Simulation summary

Task: estimate the rev-vdW-DF2 result for the reaction SiCl2OCH(CH2N(CH3)2)(CH3)* → dmap* + SiCl2* on Ni/Si-terminated NiSi(010) (axes b < a < c) (dmap: 1-dimethylamino-2-propoxide) (remark: not checked against measurements; the surface itself rearranges).
Answer: ΔrE for separately adsorbed species -0.24 eV

Q: What does rev-vdW-DF2 give for the dissociation of adsorbed BOH into adsorbed OH and B on W(110)?
A: The B–O distance in the transition state, breaking bond is 2.17 Å, the magnitude of the TS imaginary frequency with the slab atoms held fixed is 312 1/cm, the net atomic Bader charges summed over the adsorbate in the transition state is -1.03 e and the ZPE correction to Ea,fwd is -0.02 eV.

Q: What does hybrid DFT (HSE06) give for V_O near the SiO2/Si(111) interface (d = 2.5 Å into a-SiO2 from interface 2, 2 Si nearest neighbors, EF − EV(Si) = 0, O2-molecule chemical potential) (remark: one site in one model; a lower state of another sort isn't counted; not checked against measurements)?
A: The defect formation energy in charge state +1 is 7.46 eV.

Task: estimate the transition-state theory on rev-vdW-DF2//r2SCAN+rVV10 result for the reaction Ru(EtCp)2 → C14H17Ru* + H* (by C-H scission; Ru(EtCp)2 = bis(ethylcyclopentadienyl)ruthenium) at a full inhibitor layer of chlorotrimethylsilane (bound by SiMe3Cl → SiC3H8Cl* + ½ H2; 1.9 per nm²), less one molecule per cell, on clean Ru(0001) surface (10 Pa gas pressure, 1.57 nm² cell) (remark: not checked against measurements; an unconfirmed saddle; the inhibitors move aside, over an unknown barrier; the reference layer relaxed to a lower form; with estimated vibrations).
Answer: Arrhenius activation energy Ea with the adsorbed state as initial state, T = 250 °C 0.46 eV, base-10 logarithm of the unimolecular rate constant from the adsorbed state in s⁻¹ at 250 °C 8.6, log10 kr (reverse reaction, kr in s⁻¹) at 250 °C 9.7 and log10 of the reaction probability at 250 °C 0.0

Q: What does DFT-PBEsol give for B on N's site next to interstitial H in h-BN [P63/mmc] (at the measured lattice, charge -1, Cs symmetry, local vibrational mode: the only one, mainly a stretch of B-H)?
A: The vibrational frequency in the harmonic approximation is 2436 1/cm.

Q: What does HSE06 on r2SCAN+rVV10 geometries give for Sc-doped 180° (010) domain wall (Sc on the Zr site) in the polar orthorhombic Pca2_1 phase of ZrO2 (same tetragonal distortion in both domains, no polar-layer offset, q = -1, defect at nonpolar parent coordinates (0, 0, 0), 54 Å² of DW per defect) (remark: not checked against measurements; the wall slides freely from some places; uncorrected for its images' field, which can attract the wall)?
A: The defect–domain-wall binding energy (positive = attractive) is 0.003 eV.

Q: What does r2SCAN+rVV10 give for antipolar orthorhombic (Pbca) Hf0.75Zr0.25O2 with uncompensated vacancies on 4.69% of the O sites (stress-free, one quasi-random Hf24Zr8O61 cell) (remark: not checked against measurements)?
A: The smallest pseudocubic lattice constant is 5.001 Å, the second-longest pseudocubic lattice parameter is 5.035 Å and the length of the longest pseudocubic cell edge is 5.225 Å.

Task: estimate the DFT (r2SCAN) result for an H atom (neighbours In at 1.84 Å (which has 6 O), In at 1.87 Å (5 O); nearest O at 2.73 and 2.74 Å) at an O vacancy holding one H (charge -1; as H on metal; the missing O was bonded to 2 In and 1 Ga; nearest metals In at 1.9 Å, In at 2.1 Å, Ga at 2.9 Å, In at 3.1 Å and Ga at 3.2 Å) in amorphous In-Ga-Zn oxide (In:Ga:Zn = 4:2:3) (remark: such values missed their lab check, which had only other elements; a learned potential made the glass; it may ionize in a larger cell; metals trap two of the electrons, and in HSE06 such forms are almost never as stable as charge +1; includes a lasting rearrangement of the glass).
Answer: ²H quadrupole coupling C_Q (eQV_zz/h) 0.067 MHz and asymmetry ηQ of the quadrupole coupling tensor 0.20

Task: estimate the PBEsol on HSE06 geometries result for a Ge_{Si} center in alpha-quartz silica [#154] (charge -1, spin 1/2, about C1 symmetry, nucleus: Si with 4 O at 1.58 to 1.63 Å, 3.22 Å from the atom with the most spin) (remark: a lower, rearranged state exists; the isotropic part lacks core polarization).
Answer: ²⁹Si isotropic hyperfine coupling constant -33.2 MHz and A_dip(²⁹Si) (A∥ = A_iso + 2A_dip) -1.28 MHz

Q: What does r2SCAN+rVV10 give for GaN:Yb (4.17 cat%), layered hexagonal structure with the layers fixed flat (fully relaxed Ga46Yb2N48 supercell, one special quasi-random structure)?
A: The average effective coordination number of Ga is 3.5, the average first-shell bond length of Ga is 1.944 Å, the average effective coordination number of Yb is 4.5, the average first-shell bond length of Yb is 2.182 Å, the average effective coordination number of N is 3.5 and the average first-shell bond length of N is 1.949 Å.

Task: estimate the LAK on r2SCAN geometries result for an H atom (of a hydroxyl; nearest O at 0.991 and 1.72 Å; its O has Ga at 1.96 Å (which has 5 O), In at 2.25 Å (6 O), In at 2.43 Å (5 O)) at interstitial H (charge -1; as a hydroxyl; nearest metals Ga at 2.3 Å, In at 2.4 Å, In at 2.6 Å, Zn at 2.7 Å and In at 2.9 Å) in amorphous In-Ga-Zn oxide (In:Ga:Zn = 2:1:2) (remark: such values missed their lab check, which had only other elements; a learned potential made the glass; metals trap two of the electrons, and in HSE06 such forms are almost never as stable as charge +1).
Answer: ²H quadrupole coupling C_Q (eQV_zz/h) 0.209 MHz and asymmetry ηQ of the quadrupole coupling tensor 0.12

Q: What does scalar-relativistic ωB97M-V give for an isolated neutral Te–Ir atom pair (lowest-lying state found, measured from the free-atom dissociation limit) (remark: not checked against measurements; lacks spin-orbit coupling, which matters here)?
A: The interatomic potential energy U(r) at r = 2 Å is -0.636 eV and the interatomic potential energy U(r) at r = 2.2 Å is -2.780 eV.

Q: What does DFT (r2SCAN) give for an O atom (bonded to 2 In and 2 Ga; 2.96 Å from the defect) at interstitial H (charge -1; as a hydroxyl; nearest metals Ga at 2.5 Å, In at 2.7 Å, In at 3.0 Å, In at 3.0 Å and In at 3.3 Å) in In-Ga-Zn oxide (amorphous, 3:1:1 metal atomic ratio) (remark: not checked against measurements; a learned potential made the glass; it may ionize in a larger cell; metals trap two of the electrons, and in HSE06 such forms are almost never as stable as charge +1; includes a lasting rearrangement of the glass; without the cell's charged background, about 0.2 eV higher per unit of positive charge; with the core hole its sign may differ)?
A: The initial-state contribution to the O 1s binding energy shift from the average over O atoms in the defect-free film is 0.18 eV and the change in the atom's initial-state O 1s binding energy on introducing the defect is 0.07 eV.

Q: What does B2GP-PLYP-D3(BJ)//ωB97X-D3(BJ) give for the electron-induced loss of a singly charged fluorine cation from gas-phase SiF2(NCO) leaving neutral SiF(NCO) and 2 free electrons (remark: not checked against measurements)?
A: The thermodynamic threshold energy at 0 K is 22.04 eV.

Q: What does PBEsol on r2SCAN geometries give for one impact of a neutral 50 eV Ar atom on bare Si(100), with buckled dimers (p(2×2)) (incident at 55° from the normal, on a line that passes 0.80 Å from Si at the top and 1.31 Å from Si 1.4 Å below the top, slab at 0 K) (remark: not checked against measurements; one trajectory, not a mean)?
A: The net energy change of the relaxed slab plus any departed species at rest, relative to the pristine slab and the free projectile is 4.11 eV.

Q: What does r2SCAN + a Boltzmann size-effect model give for CaRh2Ge2 [#139] ((100)-oriented single crystal, current in the (100) plane at 90° to [010], completely diffuse boundary scattering at the surfaces) (remark: not checked against measurements; its bulk resistivity comes from a calculation that missed its lab check)?
A: The 295 K resistivity of a square nanowire, 5 nm × 5 nm cross-section is 30.6 uOhm cm, the 295 K resistivity of a square nanowire, 10 nm × 10 nm cross-section is 19.7 uOhm cm and the 295 K resistivity of a square nanowire, 20 nm × 20 nm cross-section is 14.1 uOhm cm.

Task: estimate the PBE0-D3(BJ) result for the gas-phase reaction SiMe(OMe)3 → SiMe(OMe)2 + OMe.
Answer: Si-O bond distance to the departing ligand in the reactant complex 1.642 Å, Wiberg-Mayer bond order to the leaving group (total) 0.75, k_rel (relaxed force constant) of the bond undergoing dissociation 454 N/m, net charge on the dissociating ligand in the undissociated reactant from Bader analysis -0.83 e and vertical electronic dissociation energy (unrelaxed fragments) 503 kJ mol⁻¹

Q: What does HISS give for interstitial H in amorphous In-Ga oxide (In:Ga = 1:5) (mean over sites) (remark: a learned potential made the glass; not checked against measurements; some of its traps are shallow in r2SCAN, and may ionise in a larger cell)?
A: The (+/-) level's depth below the conduction band minimum is -0.04 eV and the trap depth below EC of the (+1/-1) level, after any downhill migration hop in each charge state is -0.07 eV.

Q: What does r2SCAN+rVV10 give for wurtzite GaN with Mg on 16.7% of the cation sites and Ge on 16.7% of the cation sites (stress-free, one quasi-random Ga32Mg8Ge8N48 cell, single domain)?
A: The clamped-ion piezoelectric coefficient e33 is -0.74 C/m², the e33, ionic part is 1.62 C/m² and the clamped-ion elastic stiffness C33 is 438 GPa.

Q: What does r2SCAN+rVV10 give for a 5-layer stack of WSe2 in AbA BcB CaC AcA CaC stacking (stacking listed bottom to top, anions in uppercase) (remark: not checked against measurements)?
A: The valence-band maximum (VBM) at Γ vs. vacuum above the slab is -5.081 eV, the contribution of layer 1 from the bottom to the valence band maximum is 2 %, the contribution of layer 2 from the bottom to the valence band maximum is 17 %, the contribution of layer 3 from the bottom to the valence band maximum is 39 %, the contribution of layer 4 from the bottom to the valence band maximum is 34 % and the contribution of layer 5 from the bottom to the valence band maximum is 8 %.

Q: What does HSE06-D3(BJ)//r2SCAN+rVV10 give for the reaction Hf* + 4 HCOOH(g) → Hf vacancy holding 4 H + Hf(HCOO)4(g) at a top Hf atom (originally bonded to 5 O) on clean a-HfO2 (surface unit cell of 1.19 nm²) (remark: r2SCAN+rVV10 missed its lab check on which materials etch; one patch of a glass that a learned potential made)?
A: The ΔE_rxn per atom removed (overall reaction) is -2.87 eV.

Task: estimate the DFT (r2SCAN) result for substitutional Pt on the W site in amorphous WN (averaged over sites) (remark: not checked against measurements; a learned potential made the glass; some hops end in hardly any well; some hops don't start from their lowest state; sites were chosen for an easy hop of the host's atom).
Answer: hopping barrier to a neighbouring vacant W site 1.09 eV

Task: estimate the DFT-PBEsol result for Al2O3 [R-3c] (corundum-type structure, in tension along [2-1-10], other stresses relaxed) (remark: the same calculation in r2SCAN missed its lab check; in r2SCAN an instability sets in before the peak).
Answer: ideal tensile strength σ_ideal at the first Cauchy stress maximum 39.3 GPa

Q: What does hybrid DFT (HSE06) give for N on O's site in amorphous InGaZnO4 (cooled at 3 K/ps) (at an O site originally bonded to Zn at 1.98 Å, In at 2.15 Å, In at 2.17 Å, In at 2.19 Å, Fermi level at the conduction band minimum, against ½N2 and ½O2) (remark: a learned potential made the glass; not checked against measurements, and a related check on crystals missed; a single hole may be bound too weakly; one site in one model)?
A: The formation energy in charge state 0 is 5.21 eV.